[r2SCAN+rVV10] C12H22IPSi (P2_1, #4): modulus of the iodine nuclear quadrupole coupling e²Qq/h = 43.9 MHz, position of the highest-frequency peak in the iodine NQR spectrum = 13.0 MHz
[r2SCAN+rVV10] BiAu2Ba2As (P-6m2, #187): modulus of the bismuth nuclear quadrupole coupling e²Qq/h = 487 MHz, position of the highest-frequency peak in the bismuth NQR spectrum = 81.1 MHz, arsenic electric field gradient (Vzz) = -23.4 ×10²¹ V/m², arsenic electric field gradient (EFG) asymmetry parameter = 0.00, modulus of the arsenic nuclear quadrupole coupling e²Qq/h = 176 MHz, position of the highest-frequency peak in the arsenic NQR spectrum = 88.1 MHz
[r2SCAN meta-GGA] Ba2ZrW2N6 (R-3m): modulus of the nitrogen nuclear quadrupole coupling e²Qq/h = 2.56 MHz, position of the highest-frequency peak in the nitrogen NQR spectrum = 2.37 MHz
[r2SCAN meta-GGA] Rh4MgSr2Ge3 (P-4m2, #115): modulus of the magnesium nuclear quadrupole coupling e²Qq/h = 2.28 MHz, position of the highest-frequency peak in the magnesium NQR spectrum = 0.685 MHz
[r2SCAN+rVV10] Y3Sb2As (P-3m1, #164): modulus of the arsenic nuclear quadrupole coupling e²Qq/h = 8.96 MHz, position of the highest-frequency peak in the arsenic NQR spectrum = 4.48 MHz
[r2SCAN+rVV10] Tl3Na2KI6 (C2/m, #12): modulus of the sodium nuclear quadrupole coupling e²Qq/h = 0.421 MHz, position of the highest-frequency peak in the sodium NQR spectrum = 0.219 MHz
[r2SCAN+U+rVV10] MnCu2K2Cl6 (C2/m, #12): modulus of the copper nuclear quadrupole coupling e²Qq/h = 62.4 MHz, position of the highest-frequency peak in the copper NQR spectrum = 31.2 MHz, manganese electric field gradient (Vzz) = 1.63 ×10²¹ V/m², manganese electric field gradient (EFG) asymmetry parameter = 0.41, modulus of the manganese nuclear quadrupole coupling e²Qq/h = 13.0 MHz, position of the highest-frequency peak in the manganese NQR spectrum = 3.79 MHz
[r2SCAN+U] RbKNpBr6 (P-31c): modulus of the potassium nuclear quadrupole coupling e²Qq/h = 1.04 MHz, position of the highest-frequency peak in the potassium NQR spectrum = 0.522 MHz, bromine electric field gradient (Vzz) = 12.1 ×10²¹ V/m², bromine electric field gradient (EFG) asymmetry parameter = 0.30, modulus of the bromine nuclear quadrupole coupling e²Qq/h = 90.2 MHz, position of the highest-frequency peak in the bromine NQR spectrum = 45.8 MHz
[r2SCAN+U] ZnMg14CuO16 (Pmmm, #47): modulus of the zinc nuclear quadrupole coupling e²Qq/h = 9.46 MHz, position of the highest-frequency peak in the zinc NQR spectrum = 2.82 MHz
[r2SCAN meta-GGA] CuCsF4 (I4/mcm, #140): modulus of the copper nuclear quadrupole coupling e²Qq/h = 113 MHz, position of the highest-frequency peak in the copper NQR spectrum = 56.6 MHz, fluorine electric field gradient (Vzz) = 21.2 ×10²¹ V/m², fluorine electric field gradient (EFG) asymmetry parameter = 0.14
[r2SCAN meta-GGA] OsK4O4 (I4/m, #87): modulus of the oxygen nuclear quadrupole coupling e²Qq/h = 1.39 MHz, position of the highest-frequency peak in the oxygen NQR spectrum = 0.373 MHz
[r2SCAN meta-GGA] Sr2NiRh4Sn3 (P-4m2): modulus of the nickel nuclear quadrupole coupling e²Qq/h = 4.17 MHz, position of the highest-frequency peak in the nickel NQR spectrum = 2.09 MHz
[r2SCAN meta-GGA] CaPbB2O6 (R-3, #148): modulus of the oxygen nuclear quadrupole coupling e²Qq/h = 4.79 MHz, position of the highest-frequency peak in the oxygen NQR spectrum = 1.27 MHz
[r2SCAN+U+rVV10] VLiNa4I8 (Cmmm, #65): modulus of the lithium nuclear quadrupole coupling e²Qq/h = 0.060 MHz, position of the highest-frequency peak in the lithium NQR spectrum = 0.031 MHz, vanadium electric field gradient (Vzz) = -8.26 ×10²¹ V/m², vanadium electric field gradient (EFG) asymmetry parameter = 0.02, modulus of the vanadium nuclear quadrupole coupling e²Qq/h = 10.4 MHz, position of the highest-frequency peak in the vanadium NQR spectrum = 2.23 MHz
[r2SCAN+U] CrMgBO4 (Pnma, #62): modulus of the chromium nuclear quadrupole coupling e²Qq/h = 12.1 MHz, position of the highest-frequency peak in the chromium NQR spectrum = 6.70 MHz, boron electric field gradient (Vzz) = 0.63 ×10²¹ V/m², boron electric field gradient (EFG) asymmetry parameter = 0.03, modulus of the boron nuclear quadrupole coupling e²Qq/h = 0.621 MHz, position of the highest-frequency peak in the boron NQR spectrum = 0.310 MHz
[r2SCAN+rVV10] ScK2CsCl6 (R3, #146): modulus of the scandium nuclear quadrupole coupling e²Qq/h = 0.825 MHz, position of the highest-frequency peak in the scandium NQR spectrum = 0.177 MHz
[r2SCAN meta-GGA] AlGaCa2O5 (Cmc2_1, #36): modulus of the aluminum nuclear quadrupole coupling e²Qq/h = 8.77 MHz, position of the highest-frequency peak in the aluminum NQR spectrum = 2.55 MHz
[r2SCAN+U] PdNi3Cs2F12 (R-3m, #166): modulus of the nickel nuclear quadrupole coupling e²Qq/h = 30.3 MHz, position of the highest-frequency peak in the nickel NQR spectrum = 15.2 MHz
[r2SCAN+rVV10] ZnKCsI4 (P2_1/m, #11): modulus of the potassium nuclear quadrupole coupling e²Qq/h = 1.18 MHz, position of the highest-frequency peak in the potassium NQR spectrum = 0.647 MHz, zinc electric field gradient (Vzz) = -0.40 ×10²¹ V/m², zinc electric field gradient (EFG) asymmetry parameter = 0.81, modulus of the zinc nuclear quadrupole coupling e²Qq/h = 1.18 MHz, position of the highest-frequency peak in the zinc NQR spectrum = 0.321 MHz
[r2SCAN+U] NiZnNa2F6 (P2_1/c, #14): modulus of the zinc nuclear quadrupole coupling e²Qq/h = 1.25 MHz, position of the highest-frequency peak in the zinc NQR spectrum = 0.338 MHz, nickel electric field gradient (Vzz) = -0.055 ×10²¹ V/m², nickel electric field gradient (EFG) asymmetry parameter = 0.40, modulus of the nickel nuclear quadrupole coupling e²Qq/h = 0.216 MHz, position of the highest-frequency peak in the nickel NQR spectrum = 0.111 MHz
[r2SCAN meta-GGA] AlAg2AsS4 (P1, #1): modulus of the arsenic nuclear quadrupole coupling e²Qq/h = 103 MHz, position of the highest-frequency peak in the arsenic NQR spectrum = 51.8 MHz
[r2SCAN meta-GGA] BaB2S3O13 (Pnma, #62): modulus of the boron nuclear quadrupole coupling e²Qq/h = 0.717 MHz, position of the highest-frequency peak in the boron NQR spectrum = 0.365 MHz
[r2SCAN meta-GGA] BiCaSbO6 (P-31c, #163): modulus of the bismuth nuclear quadrupole coupling e²Qq/h = 168 MHz, position of the highest-frequency peak in the bismuth NQR spectrum = 27.9 MHz, antimony electric field gradient (Vzz) = 4.53 ×10²¹ V/m², antimony electric field gradient (EFG) asymmetry parameter = 0.00, modulus of the antimony nuclear quadrupole coupling e²Qq/h = 59.5 MHz, position of the highest-frequency peak in the antimony NQR spectrum = 17.9 MHz
[r2SCAN meta-GGA] InAu2Sb (Pm, #6): modulus of the antimony nuclear quadrupole coupling e²Qq/h = 16.8 MHz, position of the highest-frequency peak in the antimony NQR spectrum = 4.69 MHz